First-principles data

Formula  System  Functional  Remark  Result
interstitial H in amorphous In-Ga-Zn-O with an In:Ga:Zn atomic ratio of 1:1:4  156-atom supercell, sample 2  r2SCAN + transition-state theory  a learned potential made the glass; the activation energy is too high, to judge by measurements  log10 of the defect diffusivity in cm²/s, charge +1, 100 °C -16.2; log10 of the defect diffusivity in cm²/s, charge +1, 200 °C -13.1; log10 of the defect diffusivity in cm²/s, charge +1, 300 °C -11.0; log10 of the defect diffusivity in cm²/s, charge +1, 400 °C -9.6
interstitial H in amorphous In-Hf-Zn-O with an In:Hf:Zn atomic ratio of 3:1:2  145-atom supercell, sample 5  HSE06 + transition-state theory with r2SCAN prefactors  a learned potential made the glass; the activation energy is too high, to judge by measurements on In-Ga-Zn oxides  log10 D (cm²/s) at 100 °C, EF at the CBM, with trapping in charge state -1 -18.4; log10 D (cm²/s) at 200 °C, EF at the CBM, with trapping in charge state -1 -14.9; log10 D (cm²/s) at 300 °C, EF at the CBM, with trapping in charge state -1 -12.6; log10 D (cm²/s) at 400 °C, EF at the CBM, with trapping in charge state -1 -11.0
hydrogen interstitial defect in a-In-Mg-O, In/Mg = 5/1  145-atom supercell, sample 6  HISS + transition-state theory with r2SCAN prefactors  a learned potential made the glass; the activation energy is too high, to judge by measurements on In-Ga-Zn oxides  log10 of the defect diffusivity in cm²/s, charge +1, 100 °C -21.5; log10 of the defect diffusivity in cm²/s, charge +1, 200 °C -17.3; log10 of the defect diffusivity in cm²/s, charge +1, 300 °C -14.5; log10 of the defect diffusivity in cm²/s, charge +1, 400 °C -12.6
vacant O site in amorphous In–Ga–Zn oxide (In:Ga:Zn = 3:1:1)  168-atom supercell, sample 7  HSE06 + transition-state theory with r2SCAN prefactors  a learned potential made the glass; not checked against measurements; the highest saddle's energy is only estimated; corrected for the glass's own relaxation  log10 of the defect diffusivity in cm²/s, charge +2, 100 °C -16.2; log10 of the defect diffusivity in cm²/s, charge +2, 200 °C -12.9; log10 of the defect diffusivity in cm²/s, charge +2, 300 °C -10.8; log10 of the defect diffusivity in cm²/s, charge +2, 400 °C -9.2
H_i in a-SnO2  156-atom supercell, sample 2  HSE06 + transition-state theory with r2SCAN prefactors  a learned potential made the glass; the activation energy is too high, to judge by measurements on In-Ga-Zn oxides  log10 of the defect diffusivity in cm²/s, charge +1, 100 °C -22.4; log10 of the defect diffusivity in cm²/s, charge +1, 200 °C -17.8; log10 of the defect diffusivity in cm²/s, charge +1, 300 °C -14.9; log10 of the defect diffusivity in cm²/s, charge +1, 400 °C -12.8
H_i in a-InGaZnO4  168-atom supercell, sample 6  DD-PBE0 + transition-state theory with r2SCAN prefactors  a learned potential made the glass; the activation energy is too high, to judge by measurements  log10 of the defect diffusivity in cm²/s, charge +1, 100 °C -19.2; log10 of the defect diffusivity in cm²/s, charge +1, 200 °C -15.5; log10 of the defect diffusivity in cm²/s, charge +1, 300 °C -13.0; log10 of the defect diffusivity in cm²/s, charge +1, 400 °C -11.3